formula	space group	system	method	remark	result
chalcopyrite ZnSiAs2	-	-	DFT (r2SCAN)	-	highest polar longitudinal frequency 408 cm-1
2H-CuAlO2	-	-	DFT (r2SCAN)	-	highest polar longitudinal frequency 881 cm-1
YAM (Y4Al2O9)	-	at 600 K	DFT (r2SCAN)	-	lattice thermal conductivity 1.6 W/(m K); isotopically pure lattice thermal conductivity 1.6 W/(m K); lattice thermal conductivity in 100 nm grains 1.5 W/(m K); lattice thermal diffusivity 0.58 mm²/s; isochoric heat capacity 2.80 MJ/(m³ K); heat capacity weighted anharmonic linewidth percent of frequency 6.5
AgCuFe2O4	P-6m2	at 300 K	r²SCAN+U	-	median free path (heat carriers) 64 nm; median speed (heat carriers) 3.5 km/s; median lifetime (heat carriers) 19 ps
Ta2Co	I4/mcm	at 300 K	DFT (r2SCAN)	metallic, and in good metals electrons carry most of the heat; the lattice part leaves out scattering by electrons, so may be too high	electronic thermal conductivity by Wiedemann Franz at 300 K 15 W/(m K); lattice thermal conductivity 19 W/(m K); isotopically pure lattice thermal conductivity 19 W/(m K); lattice thermal conductivity in 100 nm grains 11 W/(m K); lattice thermal diffusivity 7.3 mm²/s; isochoric heat capacity 2.57 MJ/(m³ K); heat capacity weighted anharmonic linewidth percent of frequency 0.52
ErMn2O5	Pbam	at 300 K	r²SCAN+U	-	lattice thermal conductivity (a) 6.9 W/(m K); lattice thermal conductivity (b) 9.2 W/(m K); lattice thermal conductivity (c) 11 W/(m K)
Na2PdH2	I4/mmm	-	HSE06+SOC	-	undoped Seebeck coefficient (a, 300 K) -30 μV/K; undoped Seebeck coefficient (a, 600 K) -48 μV/K; undoped Seebeck coefficient (a, 900 K) -57 μV/K; undoped Seebeck coefficient (c, 300 K) -63 μV/K; undoped Seebeck coefficient (c, 600 K) -102 μV/K; undoped Seebeck coefficient (c, 900 K) -122 μV/K
ScGe2	Cmcm	at 300 K	DFT (r2SCAN)	-	median speed (heat carriers along the worst direction) 2.5 km/s; median lifetime (heat carriers along the worst direction) 22 ps
ZnAl4As4Se	R3m	-	DFT (r2SCAN)	-	rms displacement at 298 K (Zn, c) 0.099 Å; rms displacement at 298 K (Zn, perpendicular to c) 0.116 Å; rms displacement at 298 K (Al, c) 0.092 Å; rms displacement at 298 K (Al, perpendicular to c) 0.090 Å; rms displacement at 298 K (As, c) 0.086 Å; rms displacement at 298 K (As, perpendicular to c) 0.084 Å
K8TiAs4	Fd-3m	-	r²SCAN+rVV10	-	energy of formation -0.64 eV/atom
BaYAgSe3	Cmcm	p-type conduction	r²SCAN+SOC	-	highest power factor over relaxation time (with a coefficient of at least 100 microvolt per K, 300 K) 4.3 ×10¹⁰ W/(m K² s)
BaMnMoO6	P312	-	r²SCAN+U and HSE06	-	electronic permittivity 4.59; refractive index 2.14; birefringence 0.456; reflectance below the gap 0.132; electronic polarisability 16.8 Å³ per formula unit; highest polar longitudinal frequency 744 cm-1
Ca9O2F14	P-3	at 300 K	DFT (r2SCAN)	-	frequency below which heat is carried in 100 nm grains (50%) 71 cm-1; frequency below which heat is carried in 100 nm grains (90%) 205 cm-1
RbNbO3	P-1	holes	r²SCAN+SOC	The holes are so heavy that they may hop rather than move in bands, which the calculation assumes	highest power factor over relaxation time (300 K) 6.1 ×10¹⁰ W/(m K² s); highest power factor over relaxation time (600 K) 7.2 ×10¹⁰ W/(m K² s); highest power factor over relaxation time (900 K) 8.1 ×10¹⁰ W/(m K² s)
Sc(NH3)Br3	P-1	p-type conduction	HSE06+SOC	-	Seebeck coefficient at 900 K (doping 1e+18 per cm³) 713 μV/K; Seebeck coefficient at 900 K (doping 1e+19 per cm³) 515 μV/K; Seebeck coefficient at 900 K (doping 1e+20 per cm³) 318 μV/K; Seebeck coefficient at 900 K (doping 1e+21 per cm³) 134 μV/K
Hf2Zn	I4/mmm	-	DFT (r2SCAN)	-	resistivity at 300 K (a) 26 μΩ cm; resistivity at 300 K (c) 49 μΩ cm
KTlO2	R-3m	-	DFT (r2SCAN)	-	isochoric specific heat at 298 K 0.321 J/(g K)
Sr3As4	Fdd2	-	r²SCAN+rVV10	-	rms displacement along one axis at 298 K (Sr) 0.104 Å; rms displacement along one axis at 298 K (As) 0.103 Å
Se2S	P1	-	r²SCAN+SOC	The undoped crystal's own electrons and holes change the coefficient by 10 μV/K or more up to 10¹⁸ per cm³ at 900 K, and the second set's often at heavier doping and lower temperature too. Those values hang on the gap, and on giving electrons and holes the same relaxation time. r2SCAN usually makes a gap too narrow. HSE06 gives these bands a gap of 1.95 eV	undoped carriers of each sign (900 K) 5.4e+16 per cm³
ZrPtCu4	F-43m	-	PBEsol+SOC	-	phonon energy below which half of the resistivity at 77 K lies 13 meV
LiAl2(OH)6Cl	P63/mcm	-	r²SCAN+rVV10	-	rms displacement along one axis at 0 K (Li) 0.087 Å; rms displacement along one axis at 0 K (Al) 0.047 Å; rms displacement along one axis at 0 K (O) 0.057 Å; rms displacement along one axis at 0 K (H) 0.139 Å; rms displacement along one axis at 0 K (Cl) 0.070 Å
TiSiO4	F-43m	-	DFT (r2SCAN)	signs depend on the cell's orientation	ions' part of the Pockels coefficient (r41) -1.51 pm/V
Er2O2Se	P-3m1	-	DFT (r2SCAN)	-	highest polar longitudinal frequency 567 cm-1
YSbF8	P21/m	-	DFT (r2SCAN)	-	electron Frohlich coupling 4.74; electron polaron binding 237 meV; electron polaron mass 3.2 m_e; hole Frohlich coupling 19.1; mean longitudinal polar phonon 47 meV